First-principles data

WPd3Cu2 in P4/mmm by r2SCAN+SOC → V/N 13.8 A^3/atom
tetragonal Cd2GeSiAs4 in #82 by DFT (PBEsol) → calculated VBM–CBM gap 0.15 eV
tetragonal HfO2 in #137, -3% isotropic strain within the (110) plane by HSE06 hybrid DFT → calculated VBM–CBM gap 6.20 eV; vs experimental value: unstrained HfO2 (monoclinic, P21/c): band gap 5.7 eV
Cu2CdSiSe4 in I-42m by DFT (PBEsol) → V/N 21.9 A^3/atom
V2Ni4Al3Ga3 in I4/mmm by DFT (PBEsol) → formation energy per atom -0.44 eV per atom
rhombohedral YRhH6 in #166 by DFT (PBEsol) → hole effective mass m_h* harmonically averaged over directions 0.223 mₑ, VRH shear modulus G 50.70 GPa, modulus of elasticity (Hill average) 126.5 GPa, c11 171.8 GPa, c12 46.75 GPa
Cs2GeCl6 in Fm-3m by HISS → calculated VBM–CBM gap 4.18 eV
cubic In4As3Bi in #215 by PET-OMAD-S (machine-learned potential) → polycrystalline longitudinal sound velocity 3.455 km s⁻¹, v_t (polycrystal) 1.804 km s⁻¹, Debye temperature Θ_D from the average sound velocity 192.4 K